DFT results

Calculations on the Cl_O defect in CuSO4 (space group P-42c, tetragonal) (1 out of 16) with mBEEF yield a density of states within about 0.4 eV of the Fermi energy of 0.135 states/eV per atom, a spin polarisation in the vicinity of the Fermi level of -94.72 %, a net μ_spin per cell of 3 μB and a largest local magnetic moment (spin contribution) of 0.646 μB.
Calculations on the (110) surface of ZrAgZn2 (space group Fm-3m) (11.3 Å film) with r2SCAN yield a surface energy per unit area of 1.44 J/m².
With LDA, we obtain for Mg substituting for Ga in ScZnGaO4 (space group Imma) (1 in 4) (remark: doubtful: it includes the strain energy of another functional's geometry) a ΔE_sub of 0.22 eV.
With LDA, we obtain for a neutral P vacancy (site 1 of 2) in Ga3P2As (space group P63mc) (36-atom cell) (remark: doubtful) a net μ_spin per cell of 0.000 μB and a largest local magnetic moment (spin contribution) of 0.000 μB.
With PBEsol, we obtain for Ta3NbPt4Si4 (space group Pm) an average volume per atom of 14.9 Å^3/atom.
Calculations on the (101) surface of GdCo2B2 (space group I4/mmm) (9.9 Å film) with PBEsol yield a work function of 4.85 eV.
With LDA, we obtain for TlHCl2 (space group P21/m, monoclinic) a hole effective mass (harmonic mean over directions) of 0.886 m_e.
With HSE06, we obtain for the (001) face of La3FeC3 (space group Cmcm, orthorhombic) (8.2 Å thin film) (remark: doubtful) a work function of 3.02 eV.
Calculations on the v_Ir× defect in Sr2IrZn (space group R3m, rhombohedral) (28-atom host supercell, chemical potentials taken from the elemental phases) with LDA (remark: doubtful: it includes the strain energy of another functional's geometry) yield a formation enthalpy of 1.23 eV.
With HISS, we obtain for GaAl4PAs4 (space group Cm, monoclinic) a calculated minimum direct energy gap of 2.413 eV.
With r2SCAN+SOC, we obtain for TaPt2Pd (space group Pmmn, orthorhombic) a density of states within about 0.4 eV of the Fermi energy of 0.440 states/eV per atom.
Calculations on the Cr_Ga defect in GaP (1 out of 27) with r2SCAN (remark: doubtful) yield a ΔE_sub of 1.32 eV.
Calculations on the (100) face of PtPd3 (space group I4/mmm, tetragonal) (3.9 Å thin film) with PET-OMAD-S (machine-learned potential) yield a surface energy per unit area of 1.84 J/m².
With HSE12+SOC, we obtain for the (100) face of VIr5 (space group Cmmm, orthorhombic) (3.8 Å thin film) (remark: doubtful: it includes the strain energy of another functional's geometry) a surface energy per unit area of 3.43 J/m².
With rVV10, we obtain for TiPt3Cu2 (space group P2/m, monoclinic) a density of states within about 0.4 eV of the Fermi energy of 0.418 states/eV per atom.
Calculations on a (100) surface slab of Hf2IrSi2 (ca. 8 Å thick, in the ordered crystal's own setting, outermost Ir sites occupied by Co) with vdW-DF2 yield a calculated band-gap energy of 0.00 eV.
With HSE03, we obtain for the v_N× defect (next to 4 Hf and 2 Nb) in Hf2Nb2CN3 (space group P4/mmm, tetragonal) (simulation box of 32 atoms) a density of states within about 0.4 eV of the Fermi energy of 0.334 states/eV per atom.
With PBEsol, we obtain for the v_Ge× defect (site 7 of 13) in Sn3Ge13 (space group Cm, monoclinic) (supercell size: 48 atoms, chemical potential limit: Sn-rich) (remark: doubtful: a label or description may not fit the structure that was computed) a formation enthalpy of 1.80 eV.
With r2SCAN, we obtain for Mn3CoFe6Ni6 (space group I4mm) a density of states within about 0.4 eV of the Fermi energy of 0.661 states/eV per atom, a spin polarisation in the vicinity of the Fermi level of -50.31 %, a largest local magnetic moment (spin contribution) of 3.607 μB and a mixing enthalpy with respect to P4mm Mn2Fe3Ni3 and P4mm Co2Fe3Ni3 of -7.354 meV/atom.
With r2SCAN, we obtain for La3MnGaS7 (space group P63, hexagonal) (remark: not the ground state) a magnetic moment per atom of 0.42 Bohr magnetons per atom.
With HISS, we obtain for a (100) film of Ba2MgF6 (about 8 Å thick (on the ordered crystal's own axes)) a calculated minimum direct energy gap of 8.554 eV.
Calculations on the v_Te× defect (site 1 of 4) in Cd4ZnSeTe4 (space group Cm, monoclinic) (simulation box of 30 atoms) with PBEsol yield an average outward relaxation of the first-neighbor shell around the defect of -0.404 Å and a greatest distance moved by any host atom of 0.864 Å.
With r2SCAN, we obtain for Cd4Zn2Se5Te (space group Cm, monoclinic) a hole effective mass (harmonic mean over directions) of 0.279 m_e.
With r2SCAN, we obtain for the Mn_Ni defect in γ-Ni2SiO4 (1 out of 8) a ΔE_sub of -1.36 eV.